Simulation summary

When In$_{2}$PAs (space group P3m1) is calculated with LDA (remark: doubtful), the C13 is 35.63 GPa, the C33 is 115.3 GPa and the C44 is 25.49 GPa.

We ran LDA on GeBi$_{2}$Sb$_{2}$Te$_{7}$ (space group P3m1) and found that its average volume per atom is 30.7 Å³/atom.

When RbZn$_{2}$BO$_{3}$H$_{2}$ (space group R32) is calculated with r²SCAN, the average volume per atom is 14.1 Å³/atom.

We ran LDA (VWN) on LaGdO$_{3}$ (space group P3m1) and found that its largest local magnetic moment (spin contribution) is 6.885 μ_B.